At the r²SCAN level, tetragonal Fe₅B₂Pb [I4/mcm, tetragonal] shows a DOS within ~0.4 eV of E_F of 0.602 states/eV per atom, an electron spin polarization in an energy window around E_F of -38.51 % and a largest atomic spin magnetic moment of 2.441 Bohr magnetons.

According to AM05, orthorhombic FeAg₃F₇ [Cmmm, orthorhombic] (+1.8% shear strain between [100] and [001]) has a DOS within ~0.4 eV of E_F of 0.565 states/eV per atom, an electron spin polarization in an energy window around E_F of 32.24 % and a largest atomic spin magnetic moment of 3.997 Bohr magnetons.

According to AM05, cubic Zn₆GeO₈ [Fm3̄m, cubic] (at 6 GPa) has a DOS within ~0.4 eV of E_F of 0.188 states/eV per atom.

At the GGA-PBEsol level, orthorhombic Ti₃Ni₄Ge₄ [Immm, orthorhombic] (+0.5% biaxial strain in the (001) plane) shows a DOS within ~0.4 eV of E_F of 0.604 states/eV per atom, an E_strain of 0.416 meV/atom and an average in-plane stress (σ_xx + σ_yy)/2 (tensile > 0) of 1.640 GPa.

At the r²SCAN level, monoclinic FeCu₂ [P2₁/m, monoclinic] (+4.5% shear strain between [100] and [010]) (remark: not the ground state) shows a DOS within ~0.4 eV of E_F of 0.701 states/eV per atom and a largest atomic spin magnetic moment of 2.898 Bohr magnetons.

At the r²SCAN+D3(BJ) level, triclinic C₁₂H₈N₂Te₄ [P1̄, triclinic] (at 2 GPa) shows a DOS within ~0.4 eV of E_F of 0.081 states/eV per atom.

At the GGA-PBEsol level, orthorhombic SrMn₂N₃ [Cmcm, orthorhombic] (-2.25% biaxial strain in the (010) plane) shows a DOS within ~0.4 eV of E_F of 0.618 states/eV per atom, an E_strain of 10.38 meV/atom and an average in-plane stress (σ_xx + σ_yy)/2 (tensile > 0) of -4.459 GPa.

At the HSEsol level, MgPt2Ni [P4/mmm] (spins ferromagnetic) shows a DOS within ~0.4 eV of E_F of 0.316 states/eV per atom, an electron spin polarization in an energy window around E_F of -39.39 % and a largest atomic spin magnetic moment of 1.227 Bohr magnetons.

At the r²SCAN level, trigonal Sb₅AlN₃As₃ [P3m1, trigonal] shows a DOS within ~0.4 eV of E_F of 0.346 states/eV per atom.

At the HSE level, TaNb3Co4P4 [Pm] (at 9 GPa) shows a DOS within ~0.4 eV of E_F of 0.448 states/eV per atom.

At the rVV10 level, hexagonal FeCo₃Ni₃ [P6₃/m, hexagonal] (-2.4% biaxial strain in the (0001) plane) shows a DOS within ~0.4 eV of E_F of 0.823 states/eV per atom, an electron spin polarization in an energy window around E_F of -39.44 % and a largest atomic spin magnetic moment of 2.558 Bohr magnetons.

According to mBEEF, cubic Ni₃Pb [Pm3̄m, cubic] has a DOS within ~0.4 eV of E_F of 0.808 states/eV per atom.

According to GGA-PBEsol, hexagonal Nb₃GeO₆ [P6₃22, hexagonal] (+1.6% biaxial strain in the (0001) plane) has a DOS within ~0.4 eV of E_F of 0.439 states/eV per atom, an E_strain of 8.767 meV/atom and an average in-plane stress (σ_xx + σ_yy)/2 (tensile > 0) of 6.785 GPa.

According to HSE, FeSn2 [Fddd] (spins alternating (001) planes) has a DOS within ~0.4 eV of E_F of 0.376 states/eV per atom, a largest atomic spin magnetic moment of 2.972 Bohr magnetons and a ΔE relative to the FM-initialized calculation of 82.86 meV per Fe atom. As measured, FeSn2 (tetragonal, I4/mcm) has an ordered moment of 1.6 μB (for Fe, neutron diffraction).

According to r²SCAN, NaHg [Cmcm] has a DOS within ~0.4 eV of E_F of 0.366 states/eV per atom.

At the TPSS level, trigonal ordered HfSe₁.₇₅Te₀.₂₅ [P3m1, trigonal] (-4.5% biaxial strain in the (0001) plane) shows a DOS within ~0.4 eV of E_F of 0.191 states/eV per atom.

According to r²SCAN, trigonal Ta₁₀Si₆C [P3̄1m, trigonal] has a DOS within ~0.4 eV of E_F of 0.398 states/eV per atom.

At the r²SCAN+D3(BJ) level, monoclinic WTiSSe₃ [C2/m, monoclinic] (at 1 GPa) shows a DOS within ~0.4 eV of E_F of 0.499 states/eV per atom.

At the DFT-LDA level, monoclinic Fe₃Pt₈ [C2/m, monoclinic] shows a DOS within ~0.4 eV of E_F of 1.109 states/eV per atom, an electron spin polarization in an energy window around E_F of -14.41 % and a largest atomic spin magnetic moment of 3.026 Bohr magnetons.

According to r²SCAN, hexagonal LaPdSb [P6₃/mmc, hexagonal] has a DOS within ~0.4 eV of E_F of 0.386 states/eV per atom.

According to DFT-LDA, rhombohedral In₄B₃As₇ [R3m, rhombohedral] has a DOS within ~0.4 eV of E_F of 0.083 states/eV per atom.

According to WC, trigonal La₆TiNbBi₁₀ [P3̄1m, trigonal] has a DOS within ~0.4 eV of E_F of 0.588 states/eV per atom.

According to HSE12, hexagonal MgCdCu₃Sn [P6₃mc, hexagonal] has a DOS within ~0.4 eV of E_F of 0.175 states/eV per atom.

According to r²SCAN, MnFe2Si [P4/mmm] has a DOS within ~0.4 eV of E_F of 0.595 states/eV per atom, an electron spin polarization in an energy window around E_F of -21.85 %, a largest atomic spin magnetic moment of 3.312 Bohr magnetons and an E − E(Fm3̄m ordering) of 70.46 meV/atom.